Sr2Mn2CuAs2O2 (I-4m2), element: Cu | r²SCAN, initial state alone | site-averaged Cu 2p3/2 BE (initial-state approximation): 932.50 eV | initial-state ΔEB of Cu 2p3/2 (max − min over sites): 0.00 eV